| Formula | System | Functional | Remark | Average tilt of the tails away from the perpendicular to the surface [°] |
|---|---|---|---|---|
| adsorbate-free RuAl(110) | ordered monolayer of the alcohol C8H18O (R-OH → RO* + ½ H2, R = octyl), 3.19 molecules per nm², 2 per cell | rev-vdW-DF2 | this kind of calculation missed its lab check; r2SCAN+rVV10's magnetism here may be an artefact; such tilts were far too large | 58 |